Computed values

When the formation of 2 H* from surface-bound H2 on the (110) facet of Mo with PF3 already adsorbed at an areal density of 3.6 nm⁻² (slab cell with a surface area of 1.12 nm²) is calculated with RPBE//rev-vdW-DF2 (remark: the clean surface's value is doubtful), the transition-state energy relative to that on the clean surface, both referenced to the gas phase is 0.06 eV.